Computed values

MgMoO₆Se (P2₁3, no. 198)
functional: HSE06 hybrid DFT
formation enthalpy: -1.8 eV/atom

Mg₃Rb₂SiAs₄ (C222, no. 21)
functional: r2SCAN meta-GGA
formation enthalpy: -0.7 eV/atom

Mn₂CoNaO₆ (Cm, no. 8)
functional: r2SCAN+U
formation enthalpy: -1.8 eV/atom

TlPt₆KB₂ (P6/mmm, no. 191)
functional: r2SCAN meta-GGA
formation enthalpy: -0.3 eV/atom